Si: the Si(001) surface with 4 Cl added and 2 Si removed, structure 69d7cc; PBEsol; energy referenced to the starting point 0.66 eV